r²SCAN gives an O atom (bonded to 2 In and 1 Zn; 3.97 Å from the defect) at an O vacancy (charge 0; the missing O was bonded to 1 In, 1 Ga and 2 Zn; nearest metals Zn at 2.1 Å, Ga at 2.2 Å, In at 2.3 Å, Zn at 2.4 Å and Zn at 3.0 Å) in amorphous InGaZnO4 of low density (4.75 g/cm³) (remark: not checked against measurements; a learned potential made the glass; with the core hole its sign may differ) an initial-state O 1s core-level shift (CLS) from the mean O binding energy in the defect-free film of -0.10 eV and an initial-state oxygen 1s core-electron binding energy minus that of the same atom without the defect of 0.00 eV.